DFT results

Compound & Case & Theory & Remark & Result \\
\hline
amorphous In-Ga-Zn oxide (In:Ga:Zn = 3:1:2) & In atom (bonded to 5 O; 3.56 Å from the defect) at an O vacancy (charge +2; the missing O was bonded to 1 In, 1 Ga and 2 Zn; nearest metals Zn at 2.0 Å, Zn at 2.3 Å, In at 2.6 Å, Ga at 2.6 Å and In at 3.3 Å) & LAK on r²SCAN geometries & such values missed their lab check, which had only other elements; a learned potential made the glass & ¹¹⁵In nuclear quadrupole coupling constant (C_Q) 196 MHz \\
InGaZnO4 in the amorphous state & In atom (neighbours O at 2.07, 2.07, 2.10, 2.12 and 2.48 Å; nearest metal In at 2.98 Å; 2.34 Å from the defect) at interstitial H (charge +1; as a hydroxyl; nearest metals In at 2.3 Å, Ga at 2.4 Å, In at 2.5 Å, Ga at 2.6 Å and Ga at 2.9 Å) & r2SCAN & such values missed their lab check, which had only other elements; a learned potential made the glass & ¹¹⁵In nuclear quadrupole coupling constant (C_Q) -242 MHz; quadrupolar asymmetry parameter ηQ 0.38 \\